r2SCAN+rVV10 predicts that restructured pre-fluorinated monoclinic ZrO2(-111) carrying F, following adsorption of 4.5 HF molecules per nm² (periodic surface cell, 1.33 nm² in area) (remark: a rebuilt layer, which a real surface needn't reach) has a q_H from Bader charge analysis, averaged over added H with 1 O in the first coordination shell of 0.64 e and an average H–O distance for added H with 1 bonded O neighbours of 0.966 Å.
r2SCAN+rVV10 gives hydroxylated monoclinic HfO2(-111), with 2.3 terminal OH and 2.3 bridging OH per nm², after adsorbing 1.5 HF per nm² (1.31 nm² cell) a q_F from Bader charge analysis, averaged over added F with 1 Hf in the first coordination shell of -0.76 e and an average F–Hf distance for added F with 1 bonded Hf neighbours of 2.007 Å.